First-principles data

Crystal & Space group & Case & Method & Remark & Result \\
\hline
layered hexagonal (held flat) AlN with Mg on 8.33% of the cation sites and V on 4.17% of the cation sites & - & stress-free, one quasi-random Al42Mg4V2N48 cell & r²SCAN & not checked against measurements & E − E$_{wz}$ 176.0 meV per formula unit \\
amorphous In-Ga-Zn oxide (In:Ga:Zn = 4:2:3) & - & O atom (of those within 4 Å) whose 1s level changes most at an O vacancy (charge 0) & r²SCAN with a full core hole & such values missed their lab check; a learned potential made the glass; some sites may ionize in a larger cell; some sites include a lasting rearrangement of the glass & per-atom defect-induced shift of the O K-edge onset, averaged over the 3 O sites coordinated by 2 In, 1 Ga and 1 Zn -0.15 eV; O K-edge XAS onset shift vs. the same atom without the defect (mean of the 4 sites with 3 In and 1 Zn nearest neighbors) -0.32 eV; per-atom defect-induced shift of the O K-edge onset, averaged over the 4 O sites coordinated by 1 In, 1 Ga and 1 Zn -0.31 eV; ⟨ΔE$_{centroid}$⟩ (O K-edge XAS, same atom with defect minus without, mean over 23 sites) -0.01 eV; minimum signed shift among 23 sites of the O K-edge NEXAFS centroid from that of the same atom in the defect-free cell -0.33 eV; highest value over 23 sites of the oxygen K-edge X-ray absorption centroid shift, referenced to the same atom without the defect 0.42 eV \\
OH-terminated α-cristobalite SiO$_2$(101) with 4.9 single Si-OH groups per nm² & - & band of the umbrella of CH3 bonded to Si (3 modes per cell) at the reacting site before the step O-SiMe3* + AlMe2(OiPr) → O-AlMe(OiPr)* + SiMe4 (earlier: SiMe3(NMe2) binds at O-H and loses NMe2 as HNMe2), 1.6 nm² cell & GGA-PBEsol & such values missed their lab check in r2SCAN+rVV10 & intensity-weighted ⟨ν̃_harm⟩ 1216 cm^-1 \\
ZnInGaO$_4$ (zinc indium gallium oxide) & R3m & Ce$_{\mathrm{In}}$, ordered model, charge +1, no free-carrier scattering, averaged over directions & PBEsol (partly with r²SCAN force constants) + T-matrix and Boltzmann transport & the same calculation in r2SCAN missed its lab check on dopants that give free carriers; the defect's scattering is probably a little low; the real, disordered material conducts heat much less well & κ$_L$ at 300 K with 1 × 10¹⁷ defects/cm³ 22.7 W/(m·K); κ$_L$ at 300 K with 1 × 10¹⁸ defects/cm³ 22.7 W/(m·K); phonon contribution to the thermal conductivity at 300 K with 1 × 10¹⁹ defects per cm³ 22.5 W/(m·K); k$_{ph}$ (300 K, defect conc. 1e20 cm⁻³) 21.1 W/(m·K); lattice thermal conductivity at 300 K for a defect concentration of 1 × 10²¹ cm⁻³ 15.2 W/(m·K) \\
In-Ga-Zn oxide (amorphous, 1:4:1 metal atomic ratio) & - & O atom (bonded to 2 Ga and 1 Zn; 3.59 Å from the defect) at interstitial H (charge -1; as a hydroxyl; nearest metals Ga at 2.3 Å, Zn at 2.6 Å, Ga at 2.6 Å, In at 2.8 Å and Zn at 2.9 Å) & r²SCAN & not checked against measurements; a learned potential made the glass; metals trap two of the electrons, and in HSE06 such forms are almost never as stable as charge +1; includes a lasting rearrangement of the glass; without the cell's charged background, about 0.2 eV higher per unit of positive charge; with the core hole its sign may differ & initial-state ΔBE(O 1s) vs. the O mean in the defect-free film -0.06 eV; O 1s binding energy shift without final-state effects, relative to the same atom in the absence of the defect -0.03 eV \\
bare Ta(110) & - & O atom (in OH; bonded to H, and to 3 Ta of the surface; one of 2 alike) of reacted H2O2 (split into 2 × OH (on Ta)), coverage 0.81 per nm² & PBEsol ΔSCF on r²SCAN+rVV10 geometries & other products may be lower & O 1s BE (vs. E$_F$, one-point calibration to experiment) 532.90 eV \\
Zr-alloyed RP Sr$_4$Ti$_3$O$_{10}$ (2 Ti → Zr per 2 f.u.) & - & lowest arrangement found, stress-free, space group P21/c & r²SCAN+rVV10 & not checked against measurements; the Ruddlesden-Popper cell can't hold tilts that may lower it & greatest distance of any O atom from its ideal site 0.56 Å \\
In-Ga-Zn oxide (amorphous, 5:1:6 metal atomic ratio) & - & Zn atom (with a share of the trapped electrons; neighbours O at 1.98, 2.00 and 2.00 Å; nearest metal Zn at 2.58 Å; 1.64 Å from the defect) at an O vacancy (charge 0; the missing O was bonded to 4 Zn; nearest metals Zn at 1.6 Å, Zn at 1.6 Å, Zn at 1.7 Å, Zn at 2.1 Å and Ga at 3.5 Å) & HSE06 on r²SCAN geometries & such values missed their lab check; a learned potential made the glass; the sign means little, as η is near 1 & nuclear quadrupole coupling constant C_Q of ⁶⁷Zn -13.2 MHz; quadrupolar asymmetry 0.99 \\
a rearranged form of bare β-Si3N4(0001), after adsorbing 4.7 HF per nm² & - & 1.50 nm² cell & r²SCAN+rVV10 & a rebuilt layer, which a real surface needn't reach; from a provisional projection & average ICOHP of the H-N bonds for added H coordinated to 1 N -8.68 eV; mean BO(H–N) by ICOBI, added H bonded to 1 N 0.84 \\
zincblende ZnS & F-43m & Cl$_{\mathrm{S}}$, charge +1, atom: S with 4 Zn at 2.29 to 2.36 Å, 3.8 Å from the defect & r²SCAN ΔSCF & such values missed their lab check, which had only other elements & S 2p core-level shift (CLS) referenced to the ideal bulk crystal 0.45 eV; S 2p BE shift due to initial-state effects, relative to the perfect lattice 0.45 eV; final-state relaxation contribution to the S 2p BE shift from the perfect-lattice value 0.00 eV \\
Al$_2$O$_3$ (aluminum oxide) & R-3c & (01-12) cleavage with H occupying interstitial sites on the fracture plane, corundum-type structure, 4.1 H per nm² or 1 per primitive cell of the plane, neutral cell, cut between atomic planes 1.35 Å apart, with O outermost on both sides & r²SCAN & - & unrelaxed separation energy at an opening displacement of 0.25 Å 0.520 J/m^2; unrelaxed separation energy at an opening displacement of 0.39 Å 1.019 J/m^2; unrelaxed separation energy at an opening displacement of 0.45 Å 1.239 J/m^2; unrelaxed separation energy at an opening displacement of 0.65 Å 1.931 J/m^2; unrelaxed separation energy at an opening displacement of 0.9 Å 2.631 J/m^2; unrelaxed separation energy at an opening displacement of 1.4 Å 3.477 J/m^2 \\
RhCp(CO)2 adsorbed on Rh(100) & - & - & rev-vdW-DF2 & this method missed its lab check; an adsorbate's ring lies on the surface, and has nearly left its metal & E$_{ads}$ (negative if bound) -4.12 eV; formation energy w.r.t. Rh(s) + CH$_4$(g) + H$_2$O(g) + H$_2$(g) 6.04 eV \\
ScF$_3$ bulk phase & Pm-3m & etch reaction ScF3(s) + 2 CH3CN(g) → ScF3(CH3CN)2(g) & RPBE//r²SCAN+rVV10 & only r2SCAN+rVV10 has a lab check's verdict & overall reaction energy per atom removed 1.06 eV \\
reaction Ti(N(CH3)2)2Cl2* → Ti(N(CH3)2)Cl2* + N(CH3)2* on Al-terminated Al3Ti(110) precovered with 8.6 Cl per nm² & - & 1.4 nm² cell & harmonic transition-state theory on RPBE//rev-vdW-DF2 & the surface itself rearranges; the program warned about an electronic state; may include a further rebuilding of the surface; the layer is metastable; only an estimate, as no saddle converged; may be too fast, as any rise to the separated fragments isn't counted; the reactant is unbound in this method, so this means little & base-10 logarithm of the forward reaction rate constant in s⁻¹ at 200 °C -16.3; base-10 logarithm of the forward reaction rate constant in s⁻¹ at 300 °C -10.8; base-10 logarithm of the forward reaction rate constant in s⁻¹ at 400 °C -6.9 \\
Ru-Al compound RuAl & Pm-3m & Ga diffusing by the vacancy mechanism, on Al's site, paired with a vacancy of Al & r²SCAN & this method missed its lab check; a structure wasn't relaxed in its final electronic state; an upper bound; the vacancy wasn't relaxed in its final electronic state & activation energy of diffusion at a fixed vacancy concentration 3.26 eV \\
amorphous Ga-Zn oxide (Ga:Zn = 1:1) & - & Zn atom (bonded to 4 O at 1.96 to 1.99 Å), defect-free, quenched sample 4 & HSE06 on r²SCAN geometries & such values missed their lab check; a learned potential made the glass & nuclear quadrupole coupling constant C_Q of ⁶⁷Zn -8.1 MHz \\
HfF$_4$ in the amorphous phase & - & ligand transfer F* + Al(C2H5)3 → C2H5* + AlF(C2H5)2, which hands C2H5 to a top Hf atom (originally bonded to 6 F), 1.39 nm² cell & ωB97M-V//r²SCAN+rVV10 & r2SCAN+rVV10 missed its lab check on barriers; a higher saddle may lie on the way; a lower path may exist; a more strongly bound state lies off this path; one site of one small amorphous model & highest overall barrier between any state and a later state, with the desorption step counted 1.99 eV \\
bare InP(110) & - & etch step *InCl + HCl(g) → *InCl-Cl + H (on 1 P), where Cl is shared with In (HCl splitting its H-Cl bond; once the site has reacted with 1 HCl), 1.47 nm² cell & ωB97M-V//r²SCAN+rVV10 & not checked against measurements; the product is barely a minimum & reaction energy ΔE$_r$ from the isolated reactants to the product -0.71 eV \\
non-crystalline Ga$_2$O$_3$ & - & O atom (bonded to 3 Ga; 2.82 Å from the defect) at an O vacancy (charge +2; the missing O was bonded to 4 Ga; nearest metals Ga at 2.1 Å, Ga at 2.2 Å, Ga at 2.3 Å, Ga at 2.5 Å and Ga at 3.4 Å) & LAK on r²SCAN geometries & such values missed their lab check; a learned potential made the glass & oxygen-17 quadrupolar coupling C_Q 5.22 MHz \\
clean monoclinic ZrO$_2$(001) & - & ordered monolayer of the thiol C8H18S (R-SH → RS* + H*, R = octyl, H* on a surface anion), 3.73 molecules per nm², 1 per cell & rev-vdW-DF2 & not checked against measurements; the surface may rebuild to a lower form & grafting energy per molecule from the vapour onto the ungrafted surface (favourable when negative) -2.03 eV; areal reaction energy ΔE/A (uncoated surface and gas as reference, ΔE < 0 favorable) -7.5 eV/nm² \\
free-standing (100) slab of polar orthorhombic (Pca21) ZrO$_2$ with 6 cation layers & - & polar axis c, 1×2 cell, bare, doped with 2 Nd for Zr and 1 O vacancy per 51 Å² cell, dopants in the outermost cation layer & one-shot HSE06 on r²SCAN+rVV10 orbitals and geometries & the same calculation in r2SCAN+rVV10 missed its lab check; the doped film is only metastable; the doped film is only metastable with the dopants in the middle & segregation energy from the film center, negative if favorable -0.786 eV per Nd \\
clean (10-10) face of AlN & - & reaction C3H8(g) → CH(CH3)2* + H* (dissociative adsorption; CH(CH3)2 goes to the Al atom and H to the N atom) at two bonded surface atoms (bare Al and bare N), 1.23 nm² cell & RPBE//r²SCAN+rVV10 & r2SCAN+rVV10 missed its lab check on barriers & forward reaction barrier from the adsorbed state 0.92 eV; apparent barrier referenced to separated reactants 1.04 eV; backward reaction barrier 1.75 eV; overall activation energy, largest rise from any state to a later one 1.04 eV \\
the gas-phase protolysis Hf(NH2)F3 + NH3 → Hf(NH2)2F2 + HF & - & - & ωB97X-D3(BJ) & - & entropy change of the reaction at 298 K and 1 bar -6.3 J/(mol K); ZPE contribution to the enthalpy of reaction -6.0 kJ/mol \\
adsorbate-free Ag(111) surface & - & ordered monolayer of the alkyne C20H38 (R-C≡CH → RCC* + ½ H2, R = octadecyl), 3.97 molecules per nm², 2 per cell & rev-vdW-DF2 & - & number of gauche defects in the tails 0 per cell; mean number of adsorbate–substrate bonds 3 per molecule; bond length ⟨r(C_mol–Ag_surf)⟩ 2.30 Å \\